Simulation summary

- YInSSe2, nanosheet: PBEsol (remark: doubtful) E_vac − E_VBM 6.89 eV
- monoclinic ordered In0.25Ga0.25Al0.5N (Pm, monoclinic): PBE calculated band gap Eg 1.55 eV
- cubic CsPbF3 (Pm-3m): PBE longitudinal acoustic velocity (polycrystalline average) 3.265 km s⁻¹, polycrystalline shear wave velocity 1.671 km s⁻¹, Debye characteristic temperature from elastic data 194.7 K
- MnSe, (001) slab, around 8 Å in thickness: PBE (remark: not the ground state) density of electronic states g(E) within roughly 0.2 eV on either side of the Fermi level 0.305 states/eV per atom, spin polarization near the Fermi level -21.51 %, largest local magnetic moment (spin contribution) 4.660 μ_B
- zinc-blende GaN (F-43m), (110) surface, 9.7 Å film: Tersoff (force field) γ_surf 2.04 J m⁻²
- TiSi, (100) slab, ca. 10 Å thick, outermost silicon exchanged for copper: PBE calculated band gap Eg 0.00 eV
- rhombohedral InAlS3 (R3c, rhombohedral): PBEsol elastic stiffness c33 137.5 GPa, elastic stiffness c44 34.22 GPa, highest phonon frequency at q = 0 for the cell used in the calculation 366.2 1/cm, Poisson's ratio (Voigt–Reuss–Hill average) 0.306, longitudinal acoustic velocity (polycrystalline average) 5.854 km s⁻¹, polycrystalline shear wave velocity 3.096 km s⁻¹
- orthorhombic Ti2NbVN4 (Pmmm, orthorhombic), H_N (next to 2 Nb and 4 Ti), with 25% hydrogen: r2SCAN+rVV10 density of electronic states g(E) within roughly 0.4 eV on either side of the Fermi level 0.528 states/eV per atom
- Hf3As2S3 (P-62m), (10-10) surface, 12.3 Å film: MACE-MPA-0 (machine-learned potential) γ_surf 1.37 J m⁻²
- trigonal Ta2VCN2 (P3m1, trigonal): PBE calculated band gap Eg 0.00 eV
- tetragonal HgBa2CoO4 (P4/mmm, tetragonal): PBEsol cell volume per atom 17.5 Å³/atom
- monoclinic GeSi2N4 (Cc, monoclinic), Ga_Ge, 1/4 substitution: PET-OMat-S (machine-learned potential) energy of substitution 0.38 eV